Calculated properties

We ran r2SCAN+rVV10 on the etch step HCl(g) → Cl (on 1 Zr) + H (on 1 O) (HCl splitting its H-Cl bond, starting over Zr and O) on hydroxyl-covered monoclinic ZrO2(001) bearing 7.5 μ-OH per nm² (1.07 nm² cell) and found that its slab HOMO energy vs. vacuum before the reaction step is -7.10 eV, its position of the slab's lowest empty level prior to reaction, with the vacuum level set to zero is -2.71 eV and its change in the slab's outward dipole per simulation cell from the unreacted surface to the products before desorption is -0.18 e Å.
We ran ωB97M-V//ωB97X-D3(BJ) on the protolytic elimination of C2H6 from Al(C2H5)2(CH3O) + CH3OH to form Al(C2H5)(CH3O)2 in the gas phase (remark: this method missed its lab check on activation energies) and found that its Δ‡H at 298 K (singlet PES, referenced to separated reactants) is -18.3 kJ mol⁻¹.
When the entrance-channel complex of the gas-phase Ti(CH3)Cl3 + HCOOH → Ti(HCOO)Cl3 + CH4 protolysis (singlet) is calculated with ωB97X-D3(BJ), the separation of the hydrogen and carbon atoms between which the reaction forms a bond is 4.39 angstrom and the MBO of the H–C bond that forms in the reaction is 0.00.
When a BaTiO3-based perovskite alloy with 1 La on the Ba sublattice and 1 Ga on the Ti sublattice per 8 formula units (one quasi-random cell, stress-free, space group R3m, pseudocubic axes a ≤ b ≤ c) is calculated with PBEsol (remark: the same calculation in r2SCAN+rVV10 missed its lab check; the cell is polar, so this may be a frozen ferroelectric's response), the soft-mode frequency ωs in the a direction is 75 cm⁻¹, the ω_soft (E ∥ b) is 75 cm⁻¹, the soft TO mode frequency for E ∥ c is 75 cm⁻¹, the ratio of the soft-mode dielectric strength to the ionic permittivity along a is 0.15, the relative contribution of the soft mode to the lattice dielectric constant along b is 0.15 and the proportion of the ionic dielectric response along c arising from the soft phonon is 0.15.
When the dissociation of adsorbed RhF6 into adsorbed RhF5 and F on Al-precovered Rh(111) (11.9 Al atoms per nm²) (1.01 nm² cell) is calculated with harmonic transition-state theory on optB88-vdW//rev-vdW-DF2 (remark: the same calculation in rev-vdW-DF2 missed its lab check on clean surfaces' barriers; the search may have missed a lower arrangement of the layer; may be too fast, as any rise to the separated fragments isn't counted; further bonds break past the saddle), the common logarithm of the reaction probability per molecule striking the surface from the gas at 300 °C is 0.0.
We ran LAK on r2SCAN geometries on a Zn atom (with a share of the trapped electrons; neighbours O at 1.93, 2.00 and 2.05 Å; nearest metal Zn at 2.43 Å; 4.16 Å from the defect) at interstitial H (charge -1; as a hydroxyl; nearest metals Zn at 2.4 Å, Zn at 2.4 Å, Zn at 2.5 Å, Zn at 2.6 Å and Zn at 2.6 Å) in a-In-Zn-O (cation ratio In:Zn = 1:5) (remark: such values missed their lab check; a learned potential made the glass; it may ionize in a larger cell; metals trap two of the electrons, and in HSE06 such forms are almost never as stable as charge +1; includes a lasting rearrangement of the glass) and found that its zinc-67 quadrupolar coupling C_Q is -17.4 MHz and its quadrupolar asymmetry is 0.68.
When rs-GaN with 12.5 cation% Li and 25 cation% Zr (stress-free, one quasi-random Ga30Zr12Li6N48 cell) is calculated with r2SCAN+rVV10 (remark: this method missed its lab check), the energy referenced to the wurtzite polymorph is 278.1 meV per formula unit.
We ran RPBE on H diffusion along the coincidence interface of Ru(0001) with Ta-terminated WC-type TaN(0001) (matched at 16:13 surface cells, rotated by 13.9°, TaN strained by 2.2% and 2.2%) (remark: the same calculation in r2SCAN missed its lab check; an idealized interface) and found that its Q = E_f + Em along [2-1-10] (E_f = 0 if no defect must form) is 0.79 eV, its Q = E_f + Em along [01-10] (E_f = 0 if no defect must form) is 0.79 eV, its activation energy difference relative to bulk diffusion, along the easiest direction is 0.30 eV and its Qgb,min − Q_bulk + E_seg is -0.17 eV.
We ran r2SCAN on an In atom (bonded to 6 O; to 5 O without the defect; 2.73 Å from the defect) at an O vacancy holding two H (charge +2; as one H on metal and a hydroxyl; the missing O was bonded to 2 In and 2 Ga; nearest metals Ga at 1.9 Å, In at 2.2 Å, In at 2.3 Å, Ga at 3.3 Å and Ga at 3.5 Å) in a-In-Ga-O (cation ratio In:Ga = 2:1) (remark: not checked against measurements; a learned potential made the glass; without the cell's charged background, about 0.2 eV higher per unit of positive charge; with the core hole its sign may differ) and found that its initial-state In 1s core-level shift (CLS) from the mean In binding energy in the defect-free film is -0.01 eV and its In 1s binding energy shift in the initial-state approximation, relative to the same atom without the defect is 0.15 eV.
We ran harmonic transition-state theory on rev-vdW-DF2 on the reaction CH3* → CH2* + H* on Al-terminated Al3Ta(110) precovered with 8.6 CH3 per nm² (1.4 nm² cell) (remark: this method missed its lab check on clean surfaces' barriers; the layer has a lower arrangement that the search missed; the layer rearranges into a higher form than its reference, and a lower one may exist; a lower path, on which other bonds change too, may exist; the barrier may be too low, as DFT didn't follow the whole path) and found that its log10(kf/s⁻¹) at 200 °C is 5.6, its log10(kf/s⁻¹) at 300 °C is 6.9 and its log10(kf/s⁻¹) at 400 °C is 7.8.
We ran LDA on r2SCAN+rVV10 geometries on a shorted capacitor of tetragonal (P4mm) BaTiO3 (001) between Pt(001) electrodes (17 cation planes thick, ending in BaO, fcc Pt strained to fit the film, abrupt single-domain model, with Ca in place of all the outermost cations at its top interface, polarized away from the top interface, reached by spontaneous reversal from the opposite polarity) (remark: not checked against measurements) and found that its shift of the top interface's electron barrier from the stoichiometric interface's (with the stoichiometric capacitor polarized the opposite way) is -0.05 eV.
We ran ωB97M-V//ωB97X-D3(BJ) on gaseous Mn(CF3)(CO)4⁺ (cation of: tetracarbonyl(trifluoromethyl)manganese) (remark: a ground state's spin is unsure) and found that its spin multiplicity of the ground state is 2.